First-principles data

At the r2SCAN+rVV10 level, non-polar orthorhombic (Pbcn) HfO2 with Sn on 6.25% of the cation sites (clamped to the polar phase's (001) plane at +2% biaxial strain, in its own lowest orientation, one quasi-random Hf30Sn2O64 cell) shows an effective coordination number of Sn of 6.0, a mean bond length of Sn of 2.094 Å, an effective coordination number of Hf of 5.9, a mean bond length of Hf of 2.109 Å, an effective coordination number of O of 3.0 and a mean bond length of O of 2.108 Å. According to r2SCAN+rVV10, monoclinic ZrO2 (P21/c) alloyed with Sn at 6.25% of the metal sites (epitaxially strained to the (111) plane of the polar phase at -2% biaxial strain, in its own lowest-energy orientation, single Zr30Sn2O64 SQS) (remark: the monoclinic phase is strongly distorted) has an effective coordination number of Sn of 5.8, a mean bond length of Sn of 2.064 Å, an effective coordination number of Zr of 6.3, a mean bond length of Zr of 2.123 Å, an effective coordination number of O of 3.2 and a mean bond length of O of 2.123 Å.